Q: What does r²SCAN give for HfZrAsP in P-6m2?
A: The G is 84.3 GPa, the Young's modulus is 210 GPa, the Poisson coefficient is 0.25, the ρ_calc is 8.17 g/cm^3, the bulk modulus is 139 GPa and the elastic anisotropy (universal index) is 0.62.